Computed values

At the r2SCAN level, a W_In-Ga_Zn pair in GaInO4Zn in #10 (with its cations ordered, on the In site with 6 O neighbours at a mean 2.19 Å, net spin 1 μB at charge +3 and 2 μB at charge +2) (remark: the pair isn't bound at some charges; such barriers missed their lab check, and real ones can be far lower) shows a classical h⁺ capture barrier (CCD curve crossing, q_initial = +2) of 0.14 eV.

At the r2SCAN level, a Si_Hf-Ba_Hf pair in monoclinic HfO2 in #14 (charge -2, atom: O with 1 Si at 1.65 Å, 1 Hf at 2.17 Å and 1 Ba at 2.48 Å, 1.6 Å from the defect) shows a net Bader charge on O in the ground state of -1.51 e and a change in O Bader charge relative to the perfect crystal of -0.22 e.